DFT results

single Ru adatom on Cu(111) with 0.25 ML Ge substituted into the top layer by r2SCAN+rVV10 (remark: functionals disagree on its spin; the added element's arrangement is assumed) => nearest Ge neighbor distance at the minimum-energy binding site 2.31 Å, adsorption height at the most stable site, measured from the clean surface's topmost atom 1.59 Å, Bader charge q in the most favorable site -0.05 e, magnitude of the Hirshfeld atomic spin population N↑ − N↓ of the adatom at the minimum-energy site 2.03 μB
single Ir adatom on clean Ge(100)-p(2×2) with buckled dimers by r2SCAN+rVV10 (remark: a lower site may have been missed) => dTS(ad–Ge), shortest, lowest-barrier hop 2.25 Å, adatom height at the transition state of the easiest hop, relative to the clean surface's outermost atom 0.40 Å, net atomic charge from Bader analysis at the saddle of the easiest hop -0.61 e, size of the adatom's Hirshfeld spin moment at the activated state of the easiest hop 0.46 μB